gaseous SiBr3 by ωB97M-V//ωB97X-D3(BJ) => ground-state spin multiplicity 2
clean Si(001)-2×1, reaction SiH3CH3(g) → SiH2CH3* + H* (dissociative adsorption) at facing atoms of two dimer rows (bare Si and bare Si), 2.36 nm² cell by RPBE//r2SCAN+rVV10 (remark: not checked against measurements; a state with two lone dangling bonds may have a lower, spin-polarized form) => reaction energy relative to the separated reactants -1.26 eV